Computed values

With HSE06+D3(BJ), we obtain for C7H8S in P2_1 (biaxially strained by +2.4% in the (010) plane) a mean electron effective mass of 1.27 m_e.
With TASK, we obtain for chalcopyrite-type zinc silicon phosphide (biaxially strained by -0.8% in the (001) plane) (remark: doubtful) a mean electron effective mass of 0.33 m_e. As measured, unstrained ZnSiP2 (I-42d) has an electron mass of 0.4 m_e (single crystal).
Calculations on Zn3MgTe4 in P-43m with PBEsol yield a mean electron effective mass of 0.10 m_e.
Calculations on B7NP6 in I-4m2 (+3% biaxial strain in the (001) plane) with GFN1-xTB (tight binding) yield a mean electron effective mass of 0.42 m_e.
Calculations on ZnCd4S5 in R3m (biaxially strained by +2.4% in the (0001) plane, cell otherwise fixed) with r2SCAN yield a mean electron effective mass of 0.15 m_e.
Calculations on Al3GaInP5 in R3m with SCAN yield a mean electron effective mass of 0.36 m_e.
Calculations on BiScO4 in Cmmm (at 2 GPa) with r2SCAN yield a mean electron effective mass of 0.26 m_e.
With PBEsol, we obtain for MoBaSe4 in I4_1/a a mean electron effective mass of 1.12 m_e.
With WC, we obtain for PbTiO3 in Amm2 a mean electron effective mass of 0.84 m_e.
Calculations on Bi3AgS5 in C2/m (biaxially strained by +3% in the (100) plane, cell otherwise fixed) with r2SCAN yield a mean electron effective mass of 0.29 m_e.
With r2SCAN, we obtain for Ag2KPCl6 in R3 (biaxially strained by +3% in the (0001) plane, cell otherwise fixed) (remark: doubtful) a mean electron effective mass of 1.76 m_e.
Calculations on Ca2SnO4 in Pnma with PBEsol yield a mean electron effective mass of 0.41 m_e.